DFT results

According to r2SCAN with a full core hole, an O atom (neighbours Ga at 1.94 Å (which has 4 O), Zn at 1.96 Å (4 O), Zn at 1.97 Å (4 O), Zn at 2.01 Å (3 O); 2.57 Å from the defect) at an O vacancy (charge +2; the missing O was bonded to 4 Zn; nearest metals Zn at 2.4 Å, Zn at 2.8 Å, Zn at 3.0 Å, Zn at 3.1 Å and Ga at 3.6 Å) in amorphous 1:3:6 indium-gallium-zinc oxide (remark: such values missed their lab check; a learned potential made the glass; includes a lasting rearrangement of the glass) has a ΔE_onset (O K-edge XAS, relative to the same atom without the defect) of 0.04 eV and an O K-edge XANES centroid shift (same atom, with defect minus without) of -0.22 eV.
At the r2SCAN with half a core hole level, an O atom (neighbours Ga at 1.82 Å (which has 4 O), Ga at 1.83 Å (4 O); 3.11 Å from the defect) at an O vacancy (charge 0; the missing O was bonded to 2 In, 1 Ga and 1 Zn; nearest metals Ga at 2.0 Å, Zn at 2.5 Å, In at 2.6 Å, In at 2.9 Å and Zn at 3.3 Å) in low-density amorphous structure of InGaZnO4 at 4.75 grams per cubic centimetre (remark: such values missed their lab check; a learned potential made the glass) shows a ΔE_onset (O K-edge XAS, relative to the same atom without the defect) of -0.78 eV and an O K-edge XANES centroid shift (same atom, with defect minus without) of -0.08 eV.
According to LAK with a full core hole on r2SCAN geometries, an O atom (neighbours Ga at 1.85 Å (which has 4 O), Zn at 2.02 Å (4 O), Ga at 2.15 Å (6 O), In at 2.17 Å (5 O); 3.77 Å from the defect) at an O vacancy (charge +2; the missing O was bonded to 1 In, 2 Ga and 1 Zn; nearest metals In at 2.0 Å, Ga at 2.0 Å, Zn at 2.2 Å, Ga at 2.4 Å and Ga at 3.4 Å) in amorphous 2:3:1 indium-gallium-zinc oxide (remark: such values missed their lab check; a learned potential made the glass; includes a lasting rearrangement of the glass) has a ΔE_onset (O K-edge XAS, relative to the same atom without the defect) of 0.73 eV and an O K-edge XANES centroid shift (same atom, with defect minus without) of -0.20 eV.
At the r2SCAN with half a core hole level, an O atom (neighbours Zn at 1.96 Å (which has 4 O), Zn at 1.98 Å (4 O), In at 2.14 Å (5 O), In at 2.46 Å (5 O); 3.73 Å from the defect) at an O vacancy (charge +2; the missing O was bonded to 5 Zn; nearest metals Zn at 2.0 Å, Zn at 2.1 Å, Zn at 2.1 Å, Zn at 2.5 Å and Zn at 2.5 Å) in amorphous In-Zn oxide (In:Zn = 1:2) (remark: such values missed their lab check; a learned potential made the glass; includes a lasting rearrangement of the glass) shows a ΔE_onset (O K-edge XAS, relative to the same atom without the defect) of -0.07 eV and an O K-edge XANES centroid shift (same atom, with defect minus without) of -0.28 eV.
According to LAK with a full core hole on r2SCAN geometries, an O atom (neighbours Ga at 1.84 Å (which has 4 O), Ga at 1.84 Å (4 O), In at 2.16 Å (6 O); 3.86 Å from the defect) at an O vacancy (charge 0; the missing O was bonded to 1 In and 2 Ga; nearest metals Ga at 1.4 Å, In at 1.9 Å, Ga at 2.2 Å, In at 3.6 Å and Ga at 3.7 Å) in amorphous In-Ga oxide (In:Ga = 1:1) (remark: such values missed their lab check; a learned potential made the glass) has a ΔE_onset (O K-edge XAS, relative to the same atom without the defect) of 0.43 eV and an O K-edge XANES centroid shift (same atom, with defect minus without) of 0.12 eV.
At the r2SCAN with half a core hole level, an O atom (neighbours Zn at 1.98 Å (which has 4 O), Zn at 2.05 Å (4 O), Zn at 2.05 Å (4 O), In at 2.22 Å (5 O); 2.46 Å from the defect) at an O vacancy (charge +2; the missing O was bonded to 1 In and 3 Zn; nearest metals Zn at 2.2 Å, In at 2.3 Å, Zn at 2.3 Å, Zn at 2.5 Å and Zn at 3.3 Å) in amorphous indium-zinc oxide (1:5 In:Zn) (remark: such values missed their lab check; a learned potential made the glass) shows a ΔE_onset (O K-edge XAS, relative to the same atom without the defect) of -0.46 eV and an O K-edge XANES centroid shift (same atom, with defect minus without) of -0.34 eV.
At the r2SCAN with a full core hole level, an O atom (of a hydroxyl; neighbours In at 2.09 Å (which has 5 O), In at 2.16 Å (6 O); H at 0.986 Å; 0.99 Å from the defect) at interstitial H (charge +1; as a hydroxyl; nearest metals Ga at 2.4 Å, In at 2.5 Å, In at 2.5 Å, Zn at 2.7 Å and Ga at 2.9 Å) in amorphous 1:3:2 indium-gallium-zinc oxide (remark: such values missed their lab check; a learned potential made the glass) shows a ΔE_onset (O K-edge XAS, relative to the same atom without the defect) of 2.35 eV and an O K-edge XANES centroid shift (same atom, with defect minus without) of 1.40 eV.
According to r2SCAN with half a core hole, an O atom (neighbours Zn at 1.89 Å (which has 2 O), Zn at 1.92 Å (4 O), Zn at 1.95 Å (4 O); 2.8 Å from the defect) at an O vacancy (charge 0; the missing O was bonded to 4 Zn; nearest metals Zn at 1.4 Å, Zn at 1.4 Å, Zn at 1.7 Å, Zn at 3.1 Å and Zn at 3.4 Å) in amorphous gallium-zinc oxide (1:2 Ga:Zn) (remark: such values missed their lab check; a learned potential made the glass) has a ΔE_onset (O K-edge XAS, relative to the same atom without the defect) of -0.61 eV and an O K-edge XANES centroid shift (same atom, with defect minus without) of -0.31 eV.